Calculated properties

Task: estimate the PBE result for wurtzite GaN ((0001)-plane biaxial strain: -2%).
Answer: εs 10.4
Experimentally, unstrained GaN (2H, P63mc) has a static permittivity of 9.9 (300 K).

Task: estimate the PBEsol result for InCu2ScO4 (No. 12) (remark: doubtful).
Answer: εs 11.3